PBEsol on rescaled r2SCAN geometries gives cleavage fracture on a (111) plane decorated with Rh_Cu substitutional defects in Cu (#225) (Rh coverage 4.52 atoms nm⁻² or 1 per 4 primitive 1×1 cells, no net cell charge, cleavage through a 2.06 Å interlayer gap) (remark: the same calculation in r2SCAN missed its lab check) a segregation energy per Rh atom from the bulk to the relaxed fracture surface (negative for an embrittler) of 0.22 eV and a relative change in relaxed W$_{sep}$ vs. the pure crystal of 4.8 %.